According to r2SCAN+rVV10, a surface O atom (bonded to 3 La, and to Al of the adsorbate; 0.7 Å below the adsorbate-free surface's top heavy atom) beside the adsorbed product of the step O-AlMe(OiPr)* + H2O → O-Al(OH)(OiPr)* + CH4 (earlier: AlMe2(OiPr) monomer binds at O-H and loses Me as CH4) on hydroxyl-terminated hexagonal La2O3(0001) with a surface OH density of 10.0 nm⁻² (coverage 0.83 per nm²) (remark: one of several forms of this termination; the surface is metastable, as it has a lower form; the product may have lower forms) has an O-La bond length (min) of 2.43 Å, a d_max(O–La) of 2.62 Å and an O–Al(ads) bond length of 1.74 Å.